Crystal; Case; Method; Remark; ¹⁷O quadrupole coupling C_Q (eQV_zz/h) [MHz]
amorphous In-Ga-Zn oxide (In:Ga:Zn = 1:3:6); "O atom (bonded to 2 Ga and 1 Zn; 3.02 Å from the defect) at an O vacancy holding one H (charge +1; as H on metal; the missing O was bonded to 4 Zn; nearest metals Zn at 2.0 Å, Zn at 2.0 Å, Zn at 2.9 Å, Zn at 2.9 Å and Zn at 3.3 Å)"; LAK on r2SCAN geometries; "such values missed their lab check; a learned potential made the glass; the sign means little, as η is near 1"; 4.76
amorphous In-Ga-Zn-O (In:Ga:Zn = 3:2:1); "O atom (bonded to 2 In and 2 Ga; to 2 In and 1 Ga without the defect; 3.21 Å from the defect) at an O vacancy (charge 0; the missing O was bonded to 2 In and 1 Ga; nearest metals In at 1.7 Å, In at 1.9 Å, Ga at 2.6 Å, Ga at 3.1 Å and Ga at 3.4 Å)"; HSE06 on r2SCAN geometries; "such values missed their lab check; a learned potential made the glass"; -2.95
amorphous In-Ga-Zn-O (In:Ga:Zn = 2:1:3); "O atom (bonded to 1 In, 1 Ga and 1 Zn; 3.48 Å from the defect) at interstitial H (charge -1; as a hydroxyl; nearest metals Zn at 2.4 Å, Zn at 2.5 Å, Ga at 2.5 Å, In at 2.8 Å and Ga at 3.0 Å)"; LAK on r2SCAN geometries; "such values missed their lab check; a learned potential made the glass; metals trap two of the electrons, and in HSE06 such forms are almost never as stable as charge +1; includes a lasting rearrangement of the glass"; 4.15
amorphous In-Ga oxide (In:Ga = 1:1); "O atom (bonded to 2 In and 2 Ga; 2.81 Å from the defect) at an O vacancy holding one H (charge -1; as H on metal; the missing O was bonded to 2 In and 1 Ga; nearest metals Ga at 1.5 Å, In at 1.8 Å, In at 2.3 Å, Ga at 3.0 Å and Ga at 3.3 Å)"; LAK on r2SCAN geometries; "such values missed their lab check; a learned potential made the glass; it may ionize in a larger cell; metals trap two of the electrons, and in HSE06 such forms are almost never as stable as charge +1"; 3.94